Calculated properties

compound & symmetry & case & method & remark & ΔE$_{sub}$ [eV] \\
\hline
Pt$_{3}$Co & I4/mmm, no. 139 & Co-site Zn ($\mathrm{Zn_{Co}}$), site fraction 1/8 & HSE06 & doubtful: the run may have ended in a false, metastable or unconverged electronic or spin state & -0.18 \\
Ga$_{7}$P$_{3}$As$_{4}$ & Imm2, no. 44 & Ga-site Be ($\mathrm{Be_{Ga}}$) (site 4 of 7), site fraction 1/14 & PBEsol & - & 0.77 \\
β-Lu$_{2}$Si$_{2}$O$_{7}$ & - & Lu-site Cd ($\mathrm{Cd_{Lu}}$), site fraction 1/6 & MS0 & doubtful: it includes the strain energy of another functional's geometry & 8.65 \\
SbS & P$\bar{3}$m1, no. 164 & Sb-site Bi ($\mathrm{Bi_{Sb}}$) (site 2 of 3), site fraction 1/18 & r2SCAN+D3(BJ) & doubtful: the cells may differ in a second way, such as a distortion that only some of them made, so their differences needn't come from the stated change & -0.55 \\
Cd$_{5}$PbSe$_{6}$ & R3, no. 146 & Se-site As ($\mathrm{As_{Se}}$) (site 2 of 4), site fraction 1/24 & r2SCAN+rVV10+SOC & doubtful: it includes the strain energy of another functional's geometry & 1.77 \\
TaS$_{2}$H & R3m, no. 160 & S-site Se ($\mathrm{Se_{S}}$) (site 1 of 2), site fraction 1/14 & HSE06+D3(BJ) & doubtful: it includes the strain energy of another functional's geometry & 0.39 \\
Ag$_{2}$Cs$_{3}$Cl$_{3}$Br$_{2}$ & Fmmm, no. 69 & Cl-site Te ($\mathrm{Te_{Cl}}$) (next to 6 Cs), site fraction 1/9 & r2SCAN+rVV10 & - & 3.38 \\
Ga$_{2}$Zr$_{2}$Hf & P4/mbm, no. 127 & Ga-site Sn ($\mathrm{Sn_{Ga}}$), site fraction 1/12 & PBEsol & - & 0.07 \\
LiNbO3-type ZnSnO3 & R3c & Re substituting for Zn, 1 in 8 & PBEsol & - & 3.49 \\
stannite ZnCu$_{2}$GeSe$_{4}$ & - & Zn-site Fe ($\mathrm{Fe_{Zn}}$), site fraction 1/4 & PET-OMat-S+D3(BJ) (machine-learned potential) & - & 1.01 \\
RhRuCaC$_{2}$ & I$\bar{4}$m2, no. 119 & Ru-site Ag ($\mathrm{Ag_{Ru}}$), site fraction 1/5 & TPSS & doubtful: it includes the strain energy of another functional's geometry & 2.05 \\
alpha-MoB$_{2}$ & P6/mmm, no. 191 & Mo-site Al ($\mathrm{Al_{Mo}}$), site fraction 1/8 & MACE-MPA-0 (machine-learned potential) & - & 0.33 \\